Simulation summary

| Compound | System | Functional | Remark | Direct non-radiative multiphonon capture cross-section for electrons at 300 K, defect initially in charge state -1 [cm²] |
|---|---|---|---|---|
| baddeleyite-type hafnium dioxide | point defect Ru_{Hf}, total spin moment of 1 μB in the -1 charge state and 0 μB in the -2 charge state | HISS + one-dimensional multiphonon theory with HSE06 coupling | depends on where the coupling is taken; such values missed their lab check badly, and real capture can be far faster | 1.3e-23 |